AlSi38BC38N2 (Pm), Sc on Si's site | DFT (r2SCAN) | Huang-Rhys factor of the defect: 1.7 | room-temperature spectral width of the acceptor emission: 0.39 eV